DFT results

1. IrCu$_{2}$Al$_{4}$ (space group Cmmm, orthorhombic), at p = 6 GPa: DFT (r2SCAN) lattice constant a 6.009 Å, lattice constant b 8.004 Å, lattice constant c 4.019 Å, density 7.340 g/cm³, mean distance to the nearest neighbour 2.497 Å, shortest distance from Cu to its first shell of neighbours 2.492 Å
2. NaAlTe2 (space group I-42d): hybrid DFT (HSE06) mean electron mass 0.22 electron masses
3. CaTlInPbCl$_{6}$ (space group R3, rhombohedral): SCAN calculated smallest direct gap 3.921 eV
4. Mg$_{2}$SnS$_{2}$Te (space group I4/mmm, tetragonal): hybrid DFT (HSE06) (remark: doubtful: the gap is so narrow that the bands may be crossed or inverted) calculated smallest direct gap 0.268 eV
5. PrAuO$_{3}$ (space group R$\bar{3}$c, rhombohedral): r2SCAN+SOC net moment 0.38 μB per atom
6. BaTiAs$_{2}$ (space group Cmcm, orthorhombic): MACE-MPA-0+D3(BJ) (machine-learned potential) lowest optical phonon at the zone centre (negative if imaginary) 19.21 cm⁻¹
7. SmAgPb (space group P6$_{3}$mc, hexagonal): DFT-PBEsol volume 25.5 Å³ per atom
8. C$_{2}$H$_{9}$N$_{4}$O$_{4}$P (space group Cc, monoclinic), at p = 3 GPa: r2SCAN+D4 mean electron mass 3.69 electron masses